r2SCAN meta-GGA gives Cs4RbZn3F12 (Im-3m) a magnetic polarization J of 0.034 T and a Fermi-level spin polarization of -100 %.
r2SCAN meta-GGA gives GdThPd2 intermetallic (Amm2) a magnetic polarization J of 0.92 T and a Fermi-level spin polarization of 4 %.
r2SCAN+U+rVV10 gives PbInTiBr6 (P1) a magnetic polarization J of 0.042 T.
r2SCAN meta-GGA gives Hf2CrCo3 intermetallic (R-3m) a magnetic polarization J of 0.73 T and a Fermi-level spin polarization of 6 %.